LDA run on Ba1 Cd1 Ge4 Si1 Sr2 in Cm, #8 (remark: doubtful: it includes the strain energy of another functional's geometry) finished: ΔH_mix relative to Sr3CdGe4Si (Cm) and Ba3CdGe4Si (Cm) = 13.54 meV per atom